Q: What does r²SCAN give for NbGaBr₆ (niobium gallium bromide) (No. 148) (remark: without LO-TO splitting)?
A: The highest zone-center phonon is 210 cm⁻¹.